First-principles data

At the r²SCAN+rVV10 level, 4-atom iron cluster on the (100) surface of copper (unreacted with the surface) (remark: this method missed its lab check) shows a heaped or upright minus flat-lying energy difference of 0.94 eV. At the DFT (PBEsol) level, In_4 on a bare (110)-oriented rutile TiO2 substrate (unreacted with the surface) (remark: the same calculation in r2SCAN+rVV10 missed its lab check; a larger cell may hold a lower, longer shape; depends on the slab's thickness) shows a heaped or upright minus flat-lying energy difference of 0.32 eV. According to r²SCAN+rVV10, a supported Al_4 cluster on 1L SnS2 (1T polytype) (unreacted with the surface) (remark: this method missed its lab check; rests on an intact structure that is metastable against reacting with the surface; the flat form isn't level) has a heaped or upright minus flat-lying energy difference of 0.92 eV. At the HSE06+D3(BJ)//r²SCAN+rVV10 level, Mn_4 cluster adsorbed on a freestanding MoS2 monolayer with a top-side S vacancy concentration of 1/16 (unreacted with the surface) (remark: the same calculation in r2SCAN+rVV10 missed its lab check; its magnetic state differs between methods; the flat form isn't level) shows a heaped or upright minus flat-lying energy difference of 1.14 eV. According to DFT (PBEsol), a cluster of 6 Sb atoms on the bare InP(110) surface (unreacted with the surface) (remark: the same calculation in r2SCAN+rVV10 missed its lab check) has a heaped or upright minus flat-lying energy difference of -0.48 eV. According to r²SCAN+rVV10, a cluster of 5 iridium atoms on the (0001) face of α-Al2O3 fluorinated with 15.3 bridging fluorine atoms per square nanometer (unreacted with the surface) (remark: this method missed its lab check; the flat form isn't level) has a heaped or upright minus flat-lying energy difference of -0.18 eV. According to r²SCAN+rVV10, 3-atom zinc cluster on the (110) surface of molybdenum (unreacted with the surface) (remark: this method missed its lab check) has a heaped or upright minus flat-lying energy difference of 1.38 eV. At the rev-vdW-DF2 level, a 4-atom Nb cluster on monolayer 1T-HfS2 (unreacted with the surface) (remark: the same calculation in r2SCAN+rVV10 missed its lab check; rests on an intact structure that is metastable against reacting with the surface; the flat form isn't level) shows a heaped or upright minus flat-lying energy difference of -0.59 eV. At the HSE06+D3(BJ)//r²SCAN+rVV10 level, a 4-atom Ir cluster on α-cristobalite SiO2(101) with 2.4 OSiMe3 and 2.4 OH per nm² (unreacted with the surface) (remark: the same calculation in r2SCAN+rVV10 missed its lab check; may include a change of the surface itself; an atom lies within the surface; rests on an intact structure that is metastable against reacting with the surface; the flat form isn't level) shows a heaped or upright minus flat-lying energy difference of 0.05 eV. At the DFT (PBEsol) level, a 6-atom Mg cluster on bare GaAs(110) (unreacted with the surface) (remark: the same calculation in r2SCAN+rVV10 missed its lab check; the flat form isn't level) shows a heaped or upright minus flat-lying energy difference of 0.60 eV. At the DFT (PBEsol) level, a 4-atom Ru cluster on hydroxylated monoclinic HfO2(-111), with 2.3 terminal OH and 2.3 bridging OH per nm² (unreacted with the surface) (remark: the same calculation in r2SCAN+rVV10 missed its lab check; rests on an intact structure that is metastable against reacting with the surface) shows a heaped or upright minus flat-lying energy difference of 0.45 eV. At the r²SCAN+rVV10 level, a cluster of 4 Ni atoms on W(110) precovered with 0.5 ML of O at threefold sites in a (2×1) pattern (unreacted with the surface) (remark: this method missed its lab check; a larger cell may hold a lower, longer shape; rests on an intact structure that is metastable against reacting with the surface) shows a heaped or upright minus flat-lying energy difference of 0.80 eV. At the r²SCAN+rVV10 level, 4-atom antimony cluster on the (111) surface of silver (unreacted with the surface) (remark: this method missed its lab check) shows a heaped or upright minus flat-lying energy difference of 1.67 eV. According to RPBE, a cluster of 2 Bi atoms on bare CoSi2(111) ending in Si-Co-Si (unreacted with the surface) (remark: the same calculation in r2SCAN+rVV10 missed its lab check) has a heaped or upright minus flat-lying energy difference of 2.50 eV. At the r²SCAN+rVV10 level, a 5-atom Zn cluster on TiN(111), with a full layer of F in the places of the next N (unreacted with the surface) (remark: this method missed its lab check; a larger cell may hold a lower, longer shape; an idealized termination) shows a heaped or upright minus flat-lying energy difference of -0.48 eV. According to DFT (PBEsol), a 5-atom Rh cluster on β-Si3N4(10-10) with 4.5 NH2 and 4.5 NH per nm² (unreacted with the surface) (remark: the same calculation in r2SCAN+rVV10 missed its lab check; may include a change of the surface itself; an atom lies within the surface) has a heaped or upright minus flat-lying energy difference of -1.71 eV.